| compound | case | method | remark | segregation energy from the film's middle (negative if favorable) [eV per La] |
|---|---|---|---|---|
| free-standing (-111) slab of monoclinic (P21/c) Hf0.5Zr0.5O2 with 6 cation layers | Hf and Zr in alternate planes, with 2 H2O taken up on each face, doped with 1 La for Hf and 1 interstitial H per 44 Å² cell, dopants in the outermost cation layer at the face with the higher vacuum level before doping | PBEsol on r²SCAN+rVV10 geometries | the same calculation in r2SCAN+rVV10 missed its lab check | -1.371 |
| free-standing (111) slab of monoclinic (P21/c) ZrO2 with 6 cation layers | no surface passivation, La incorporated on Zr sites of the uppermost cation layer, 2 per 49 Å² cell along with 1 oxygen vacancy | r²SCAN on r²SCAN+rVV10 geometries | the same calculation in r2SCAN+rVV10 missed its lab check | -1.462 |